We ran HSE06-D3(BJ)//r2SCAN+rVV10 on the reaction O-H* + HfCl4 → O-HfCl3* + HCl at a full inhibitor layer of butanethiol (bound by BuSH + NH2* → C4H9S* + NH3; 3.8 per nm²) on monoclinic HfO2(001) after amination to coverages of 3.8 nm⁻² bridging NH2 and 3.8 nm⁻² bridging OH (1.06 nm² cell) (remark: not checked against measurements; other bonds change too; the slab has a lower form) and found that its E(separated products) − E(separated reactants) is -0.25 eV.
We ran rev-vdW-DF2//r2SCAN+rVV10 on the reaction Hf(NMe2)4 → C8H23HfN4* + H* (by C-H scission; Hf(NMe2)4 = tetrakis(dimethylamido)hafnium) on pristine Ru(10-10) (0.92 nm² cell) (remark: not checked against measurements; its electronic state is in doubt; r2SCAN+rVV10's magnetism here may be an artefact) and found that its energy change of reaction from isolated reactants to adsorbed products is -4.55 eV.
We ran optB88-vdW//r2SCAN+rVV10 on the reaction [C6H5S]* + Mo(CO)6 → [C6H5S]Mo(CO)5* + CO at a full inhibitor layer of benzenethiol (bound by PhSH → C6H5S* + ½ H2; 2.8 per nm²) on bare TiN(100) (1.78 nm² cell) (remark: not checked against measurements) and found that its energy change of reaction from isolated reactants to adsorbed products is -0.16 eV.
When the reaction O-H* + Ir(MeCp)(chd) → O-Ir(MeCp)(chd·H)* (Ir(MeCp)(chd) = (1,3-cyclohexadiene)(methylcyclopentadienyl)iridium) on amorphous SiO2 surface with an OH density of 4.1 nm⁻² (1.45 nm² cell) is calculated with r2SCAN+rVV10 (remark: not checked against measurements; one patch of a glass that a learned potential made; the slab has a lower form), the energy change of reaction from isolated reactants to adsorbed products is -1.03 eV.